Calculated properties

When rock-salt TbS is calculated with r2SCAN, the terbium 5d occupation number per atom is 2.3, the sulfur 3p occupation number per atom is 4.6 and the sulfur 3p band centre (filled states only, Fermi level at zero) is -5.54 eV.